First-principles data

Calculations on Al₅Pd₆Ti in Immm, No. 71 with r²SCAN yield an avg. Bader charge (Ti) of 1.53 e, an avg. Bader charge (Pd) of -1.69 e and an avg. Bader charge (Al) of 1.73 e.
Calculations on AgCo₃Sc₄ in P4/mmm, No. 123 with r²SCAN (remark: metallic, and in good metals electrons carry most of the heat) yield a Pugh ratio (K/G) of 1.72, a compressional wave velocity of 5.38 km/s, a S-wave velocity V_S of 3.08 km/s, an average acoustic velocity of 3.42 km/s, a Debye temperature (Θ_D) of 398 K and a minimum lattice thermal conductivity of 0.98 W/m·K.